formula & system & theory & electronic energy of the S = 3 state relative to the S = 2 state [eV] \\
\hline
gaseous Mn(OH)(Me-amd)⁻ & quintet, anion of: (N,N'-dimethylacetamidinato)(hydroxo)manganese & B2GP-PLYP-D3(BJ)//ωB97X-D3(BJ) & 0.06 \\